{"compound": "gaseous WCl5(thf)", "system": "name: pentachloro(tetrahydrofuran)tungsten", "method": "ωB97M-V//ωB97X-D3(BJ)", "W 5d weight in the hole orbital created by vertical ionization [%]": 62, "Cl 3p weight in the hole orbital created by vertical ionization [%]": 34, "rms radius of the orbital vacated by ionization without geometry relaxation [Å]": 1.8}